First-principles data

RPBE ΔSCF on r²SCAN+rVV10 geometries run on bare W(110) slab, F atom (bonded to Hf, and to W of the surface; one of 3 alike) of intact adsorbed HfF4, at a coverage of 0.88/nm² (remark: not checked against measurements) finished: F 1s binding energy shift relative to F bonded to Hf in gas-phase HfF4 (work function of the adsorbate-free surface added) = -2.94 eV
ωB97M-V/SMD//B3LYP-D4 run on first intermediate in the aqueous cleavage of the Si-O bond of Si(OH)3-OSiH3 (a cluster model of SiO2) by water (helped by acetic acid), 3 further explicit waters, etchant at 1 mol/L, associative path; at this point: adduct finished: WBI of the Si–O bond to the leaving group = 0.61, q_IAO(central Si) = 1.88 e, leaving-oxygen IAO charge = -1.04 e
HISS run on F occupying the oxygen site in amorphous 2:2:1 In-Ga-Zn oxide, O site, pre-defect bonds to In of 2.05/2.07/2.14 Å, EF = EC, vs. ½F2 and ½O2 (remark: a learned potential made the glass; not checked against measurements; one site in one model) finished: defect formation energy, q = +1 = -0.74 eV
PBE0-D3(BJ)/SMD//B3LYP-D4 with no outer waters run on aqueous conversion of C10H15N2O8⁻ (singlet, protonated at amine N ×2 and carboxyl O) to C10H15N2O8⁻ (singlet, closed by a hydrogen bond from an acidic OH to another of its oxygens, protonated at amine N ×2 and carboxyl O), ligand, in any protonation state: ethylenediaminetetraacetate (remark: not checked against measurements) finished: ΔG° at 25 °C = -5.9 kJ mol⁻¹
transition-state theory on rev-vdW-DF2//r²SCAN+rVV10 run on amorphous SiO2 with 4.1×10¹⁴ OH/cm², reaction O-H* + HfCp2Cl2 → O-Hf(C5H5)Cl2* + CpH (HfCp2Cl2 = dichlorobis(cyclopentadienyl)hafnium) at a full inhibitor layer of bis(dimethylamino)dimethylsilane (bound by SiMe2(NMe2)2 + H* → SiC4H12N* + C2H7N; 2.1 per nm²), A = 1.45 nm², P = 10 Pa (remark: not checked against measurements; one patch of a glass that a learned potential made; the slab has a lower form; with estimated vibrations) finished: log₁₀ of the net reaction rate per surface site (s⁻¹) at 150 °C, side reactions ignored = -23.1, log₁₀ of the net reaction rate per surface site (s⁻¹) at 250 °C, side reactions ignored = -19.3, log₁₀ of the net reaction rate per surface site (s⁻¹) at 350 °C, side reactions ignored = -16.7
HSE06-D3(BJ)//r²SCAN+rVV10 run on clean Si(001)-2×1, strained by +3.0% in its plane, reaction Sb (adatom) + Si (top layer) → Sb (top layer) + Si (adatom) (incorporation of an adatom), 2.51 nm² surface cell (remark: not checked against measurements; a bare dimer is flat rather than buckled in some state; on this stretched face a flat dimer may be lower) finished: incorporation energy (negative if favourable) = -0.25 eV
LAK on r²SCAN geometries run on amorphous oxide with a metal composition of In:Ga:Zn = 5:1:6, O atom (bonded to 1 In and 3 Zn; 3.84 Å from the defect) at interstitial H (charge +1; as a hydroxyl; nearest metals In at 2.5 Å, In at 2.7 Å, In at 2.7 Å, Zn at 2.8 Å and Zn at 3.0 Å) (remark: such values missed their lab check; a learned potential made the glass) finished: ¹⁷O quadrupolar coupling constant C_Q = -3.01 MHz
RPBE//rev-vdW-DF2 run on CHCHCHCCH on the Si-terminated IrSi(011) surface (axes b < a < c) (remark: the same calculation in rev-vdW-DF2 missed its lab check) finished: formation energy referenced to gas-phase CH4 and H2 = 7.34 eV
r2SCAN run on Ir (iridium) (Fm-3m, No. 225), relaxed [100] tensile loading at a fixed hydrostatic pressure of 4 GPa, with the pressurized crystal as the stress and strain reference finished: minimum acoustic wave modulus ρv_min² (10% strain in tension) = 136.6 GPa
rev-vdW-DF2//r²SCAN+rVV10 run on fluorinated anatase TiO2(101) with an F coverage of 10.3 nm⁻², reaction Ti* + 4 F* + 3 SiCl4(g) → Ti vacancy + TiFCl3(g) + 3 SiFCl3(g) at a top Ti atom (originally bonded to 4 O and 2 F), surface unit cell of 1.16 nm² (remark: r2SCAN+rVV10 missed its lab check on which materials etch) finished: overall reaction energy per atom removed = 2.12 eV
harmonic transition-state theory on optB88-vdW//rev-vdW-DF2 run on reaction Mo((CH3)3CN)2(N(CH3)2)2* + O* → Mo(CH3C(CH2)(CH3)N)((CH3)3CN)(N(CH3)2)2* + OH* on Mo(111) (remark: the same calculation in rev-vdW-DF2 missed its lab check on barriers) finished: common logarithm of the rate constant of the forward reaction in s⁻¹ per site, at 200 °C and unit coverages = 5.1, common logarithm of the rate constant of the forward reaction in s⁻¹ per site, at 300 °C and unit coverages = 6.4, common logarithm of the rate constant of the forward reaction in s⁻¹ per site, at 400 °C and unit coverages = 7.4, 300 °C reverse rate constant per site at unit coverages, log10(k/s⁻¹) = 8.6
PW6B95-D3(BJ)//ωB97X-D3(BJ) run on gas-phase reaction SiCl(CH3)3 + SiH(NH2)3 → SiH(CH3)3 + SiCl(NH2)3, second reactant: a molecular model of a hydride on nitride; surface modeled: silicon nitride (remark: not checked against measurements) finished: activation enthalpy at 298 K relative to the separated reactants on the singlet surface = 133.5 kJ mol⁻¹
rev-vdW-DF2 run on reaction Al(CH3)2(Cp)* → Al(CH3)2* + (Cp)* on Al-terminated RuAl(100) finished: stretched Al-C bond length in the TS geometry (bond breaking) = 2.61 Å, rigid-slab imaginary frequency at the first-order saddle point, given as a positive number = 159 cm-1, q_ads(TS), net Bader charge = -0.86 e, ΔZPE‡ (forward) = -0.01 eV
TASK on r²SCAN geometries run on Ia-3 phase of In2O3 with hafnium incorporated at 3.12% of its indium sites (9.5×10²⁰ dopants per cm³), neutral dopants periodically arranged on sites of symmetry 2 with 6-fold oxygen coordination, undoped lattice constants from r2SCAN, SOC omitted (remark: not checked against measurements; another form is close in energy, and other methods may prefer it) finished: VBM energy of the doped crystal relative to the pristine VBM, after alignment at the host cores = -0.052 eV, retained spectral weight at the valence band maximum (VBM) = 94 %, percentage contribution of hafnium to the valence band maximum (VBM) = 0.1 %, host-core-aligned shift of the conduction band minimum (CBM) with doping = -0.003 eV, spectral weight retained by the conduction band edge = 99 %, projection of the CBM state onto Hf = 0.7 %
RPBE//r²SCAN+rVV10 run on clean Si(001)-2×1, reaction P (second layer) + Si (top layer) → P (top layer) + Si (second layer) (direct exchange between the top two layers; the two bonded atoms swap places directly, with no adatom or vacancy to help), 2.36 nm² cell (remark: not checked against measurements; a bare dimer is flat rather than buckled in some state; a structure isn't fully relaxed) finished: reaction energy = -0.39 eV
B2GP-PLYP-D3(BJ)//ωB97X-D3(BJ) run on RuOCl⁻ formation by electron attachment to gas-phase RuOCl2 with loss of a neutral chlorine atom (remark: not checked against measurements; a ground state's spin is unsure) finished: thermochemical threshold at 0 K = 1.37 eV
r²SCAN+rVV10 run on hydroxyl-terminated monoclinic HfO2(-111) with 2.3 terminal and 2.3 bridged OH per nm², band of the bend of OH bonded to two Hf and Mo (the higher in wavenumber of 2 such; one mode per cell) at the reacting site after the step Mo(CO)6 → Mo(CO)5* + CO, 1.3 nm² supercell (remark: such values missed their lab check in r2SCAN+rVV10; the product may have lower forms) finished: harmonic frequency = 1249 cm-1, harmonic freq. (deuterated, H → D) = 900 cm-1
B2GP-PLYP-D3(BJ)//ωB97X-D3(BJ) run on gas-phase dissociation Zn(allyl)Me → ZnMe + allyl (remark: not checked against measurements) finished: bond strength (BDE, 0 K) = 2.44 eV
r²SCAN+rVV10 run on a shorted capacitor of polar (Pca21) Hf0.5Zr0.5O2 (111) between Ru(0001) electrodes, 6 cation planes thick, ordered alloy, hcp Ru strained to fit the film, abrupt single-domain model, polarization counted from cubic fluorite, with 1/2 F added for each outermost cation at its top interface, polarized away from the top interface, at the interface that the polarization points away from (remark: not checked against measurements) finished: greatest out-of-plane protrusion of the film's O atoms past its interfacial cation layer = 2.40 Å
transition-state theory on r²SCAN+rVV10 run on clean β2(2×4) reconstruction of GaAs(001), reaction PH2C(CH3)3(g) → PHC(CH3)3* + H* (dissociative adsorption; PHC(CH3)3 goes to the Ga atom and H to the As atom) at a threefold atom at the trench's edge and the dimer atom that it bears (bare Ga and bare As), surface cell area 2.55 nm² (remark: this method missed its lab check on barriers) finished: log10(k/s⁻¹) from the adsorbed state at 400 °C = 3.7, log10(k/s⁻¹) from the adsorbed state at 550 °C = 5.4, log10(k/s⁻¹) from the adsorbed state at 700 °C = 6.6
PBEsol run on clean Si(111)-2×2 with adatoms, band of the scissor of SiH2 bonded to Cl and Si (one mode per cell) at the reacting site after the step SiH2Cl2(g) → SiH2Cl* + Cl* (at an adatom and the nearest rest atom (bare Si and bare Si)), 1.5 nm² supercell (remark: not checked against measurements; the product may have lower forms; rough, from few k-points) finished: in-plane IR intensity per cell (x + y) = 62 km/mol
r2SCAN run on oxygen interstitial (O_i) in amorphous In-Ga oxide with In:Ga = 1:1, charge 0, as a peroxide ion, with O bonded to Ga at 1.90 Å, In at 2.18 Å, In at 2.53 Å, and O bonded to In at 2.13 Å, In at 2.43 Å (remark: a learned potential made the glass) finished: O–O bond length = 1.478 Å, harmonic frequency of the defect's highest localized mode with the host clamped = 880 cm-1, Bader charge averaged over those O atoms = -0.71 e
PBE0-D3(BJ)//ωB97X-D3(BJ) run on the gas-phase dissociative electron attachment e⁻ + V(NEtMe)2 → V(NEtMe)⁻ + NEtMe (remark: not checked against measurements) finished: thermochemical threshold at 0 K = 2.65 eV
LAK ΔSCF on r²SCAN geometries run on amorphous gallium zinc oxide with an atomic Ga:Zn ratio of 5:1, Ga atom (neighbours O at 1.84, 1.84 and 1.85 Å; H at 1.57 Å; nearest metal Ga at 3.08 Å; 1.57 Å from the defect) at interstitial H (charge -1; as H on metal; nearest metals Ga at 1.6 Å, Ga at 2.1 Å, Ga at 3.0 Å, Ga at 3.1 Å and Zn at 3.3 Å) (remark: not checked against measurements; a learned potential made the glass; usually not the lowest form at this charge; includes a lasting rearrangement of the glass; without the cell's charged background, about 0.2 eV higher per unit of positive charge) finished: EB(Ga 2p) − ⟨EB(Ga 2p, defect-free film)⟩ = 0.19 eV